When Y2PtCu3 (Pmm2, No. 25) is calculated with DFT (r2SCAN), the N(E_F) with SOC is 0.62 per eV per atom and the SOC-corrected cohesive energy is 4.69 eV atom⁻¹.

When YAu2ZnAl (I-4m2, No. 119) is calculated with DFT (r2SCAN), the N(E_F) with SOC is 0.47 per eV per atom.